Computed values

wurtzite GaP (P63mc), (10-10) surface, 6.7 Å film / r2SCAN meta-GGA (remark: doubtful: it includes the strain energy of another functional's geometry) / surface energy per unit area: 0.76 J m-2; vs experiment: GaP (zinc-blende, F-43m): surface energy = 1.9 J/m² ((110) face)
diindium pentatelluride (In2Te5) (Cmc21, #36), atomically thin sheet, number of layers: 1 / PBE+D3(BJ) / theoretical direct band gap: 1.316 eV
MnMg3Te4 (P-4m2, #115), neutral point defect Mn(i), 32 atoms per supercell, pure elements as reference / MACE-MPA-0 (machine-learned potential) / energy of formation: 2.24 eV
titanium monosilicide (TiSi) (Cmmm, #65), (010) surface, d_slab = 12.3 Å / GGA-PBEsol / DOS within ~0.2 eV of EF: 0.701 states/eV per atom
(11-20)-oriented SnSrSe2 surface (R-3m, #166), d_slab = 4.4 Å / GGA-PBEsol / theoretical direct band gap: 2.020 eV
In2GaAlP4 (Cm), (010) surface, 6.0 Å film / HSE06@PBE / ionization potential: 5.98 eV
(001)-oriented VTa2Si6 surface (C222, #21), d_slab = 6.5 Å / PET-MAD-S 1.6 (machine-learned potential) / surface energy per unit area: 2.38 J m-2
(11-20)-oriented ordered In0.5Ga0.5Te surface (R-3m, #166), d_slab = 8.3 Å / PW91 / DOS within ~0.2 eV of EF: 0.404 states/eV per atom